Calculated properties

crystal; symmetry; case; functional; result
CoPd3Ni4; Pm; V_Pd⁰ center (next to 7 Ni and 5 Pd), 32-atom host supercell; GGA-PBEsol; "DOS within ~0.4 eV of E_F 1.371 states/eV per atom; spin polarisation near the Fermi level -63.12 %; total spin moment per cell 21.86 Bohr magnetons; maximum spin magnetic moment on a single atom 1.964 Bohr magnetons"
Zr3Ti3NiSb2; P31m; Ag_Ti center, site fraction 1/9; r²SCAN+SOC; DOS within ~0.4 eV of E_F 0.834 states/eV per atom
beta-molybdenum digermanide; I4/mmm; La_Mo center, site fraction 1/9; DFT-LDA; DOS within ~0.4 eV of E_F 0.352 states/eV per atom
Mg4CuIn; C2/c; -; MS1; DOS within ~0.4 eV of E_F 0.358 states/eV per atom
AlB2-type niobium diboride; -; Ru_Nb center, 25% Ru substitution; GGA-PBEsol; DOS within ~0.4 eV of E_F 0.330 states/eV per atom
L12 TaRh3; Pm-3m; Cu_Ta center, site fraction 1/8; r²SCAN; DOS within ~0.4 eV of E_F 0.693 states/eV per atom
LaPtNiAl; R3m; Ga_Al center, site fraction 1/8; GGA-PBEsol; DOS within ~0.4 eV of E_F 0.573 states/eV per atom
Sr2MgIr4Sb3; P-4m2; neutral Mg interstitial, 30-atom cell; MS-PBEl; DOS within ~0.4 eV of E_F 0.477 states/eV per atom